DFT results

Formula & Symmetry & Theory & Remark & Mixing energy relative to MnCoP and FeCoP in the Pnma structure [meV atom⁻¹] \\
\hline
monoclinic MnFe$_{3}$Co$_{4}$P$_{4}$ & Pm & DFT (PBE) & doubtful: it includes the strain energy of another functional's geometry & 2.852 \\